Computed values

At the PET-OMat-S (machine-learned potential) level, Nb2Zr2Se7Te in Pm (remark: doubtful: it includes the strain energy of another functional's geometry) shows an enthalpy of formation of -1.00 eV per atom.
According to DFT (PBEsol), CdSiSbAs in I212121 has an enthalpy of formation of 0.02 eV per atom.
According to PET-OMat-S (machine-learned potential), titanium niobium germanide (TiNb5Ge3) in R3 has an enthalpy of formation of -0.03 eV per atom.
At the DFT (PBEsol) level, TiMo3W2PtIr in Pm shows an enthalpy of formation of -0.21 eV per atom.
At the DFT-LDA level, Fe2Ir5Ni2Si in P4/mmm shows an enthalpy of formation of -0.09 eV per atom.
According to r2SCAN meta-GGA, Hf2Fe7 in C2/m has an enthalpy of formation of -0.15 eV per atom.
According to MS1, barium silver manganese oxide (BaAg2MnO4) in I222 (remark: doubtful: it includes the strain energy of another functional's geometry) has an enthalpy of formation of -1.37 eV per atom.
According to HSE06 hybrid DFT, MgHg2Be2S5 in I-4m2 has an enthalpy of formation of -0.77 eV per atom.